compound & space group & system & method & defect formation energy at mid-gap under the most favorable growth conditions [eV] \\
\hline
rhombohedral ScInSe$_{2}$ & R$\bar{3}$m & $\mathrm{Sb_{Se}}$ & the study of a defect (r²SCAN+rVV10, against HSE06's band edges) & 0.59 \\
tetragonal Al$_{2}$CS & I$\bar{4}$2d & $\mathrm{Ag_{Al}}$ & the study of a defect (r²SCAN, against HSE06's band edges) & 4.14 \\